First-principles data

* Au<sub>2</sub>Bi<sub>2</sub>Sr<sub>3</sub> (C2/m, monoclinic): r2SCAN+rVV10 computed band gap with spin-orbit coupling 0.00 eV
* BiNi<sub>2</sub>Se<sub>2</sub> (P6<sub>3</sub>/mmc, hexagonal): HSE06 computed band gap with spin-orbit coupling 0.00 eV
* La<sub>8</sub>PSn<sub>5</sub> (I-4, tetragonal): r2SCAN computed band gap with spin-orbit coupling 0.00 eV
* SrIrAl2 (Cmcm): r2SCAN computed band gap with spin-orbit coupling 0.00 eV
* Cl<sub>4</sub>FH<sub>3</sub>Rb<sub>8</sub> (R-3m, rhombohedral): HSE06 computed band gap with spin-orbit coupling 4.79 eV
* K2Pu2F7 (Cmmm): r2SCAN computed band gap with spin-orbit coupling 0.00 eV
* Au<sub>2</sub>Li (Cmcm, orthorhombic): r2SCAN computed band gap with spin-orbit coupling 0.00 eV
* PSbY<sub>2</sub> (R-3m, rhombohedral): HSE06 computed band gap with spin-orbit coupling 0.00 eV